DFT results

r2SCAN+U run on ZnVO₇Se₂ (P2₁/c) (remark: without LO-TO splitting) finished: highest-frequency Γ mode without LO–TO splitting = 1016 cm-1